Calculated properties

| Formula | Case | Functional | Remark | Result |
|---|---|---|---|---|
| gaseous IrCl3 | name: iridium trichloride | ωB97M-V without VV10//ωB97X-D3(BJ) | not checked against measurements | α_iso (static, electronic) 12.9 Å3 |
| [Co(C5H7O2)(H2O)4]²⁺ in aqueous solution | octahedral, quintet, ligand bound by 2 carbonyl O; ligand, in any protonation state: acetylacetonate | ωB97M-V/SMD//B3LYP-D4 with no outer waters | a ligand is largely a radical, so the oxidation state is only formal | Wiberg bond order from Co to the ligand's carbonyl O 0.17; smallest WBI between Co and a coordinated water molecule 0.16; largest Wiberg index between cobalt and any aqua ligand 0.17 |